DFT results

With r2SCAN on HSE06 geometries, we obtain for In-site Cr (CrIn) in c-In2O3 (charge state +1, S = 1, In site with 6 O neighbors at 2.19 Å on average, approximate C2 symmetry) a summed spin population Σρ(Cr) of 2.03 electrons, a summed spin population Σρ(In) of 0.04 electrons and a summed spin population Σρ(O) of -0.07 electrons.

Calculations on Si-site Cr (CrSi) in low quartz (SiO2) (charge state -1, total spin 3/2, approximate point group C2) with DFT-HSE06 yield a summed spin population Σρ(Cr) of 2.75 electrons, a summed spin population Σρ(O) of 0.21 electrons and a summed spin population Σρ(Si) of 0.03 electrons.